DFT results

monoclinic ZrO₂ [P2₁/c], Ge_{Zr}–Sc_{Zr}, charge -1
functional: r2SCAN meta-GGA
net atomic charge from Bader analysis for one Zr atom 4.0 Å from the center of the defect: 2.66 e
net atomic charge from Bader analysis for one O atom 4.1 Å from the center of the defect: -1.36 e
net atomic charge from Bader analysis for one Zr atom 4.3 Å from the center of the defect: 2.66 e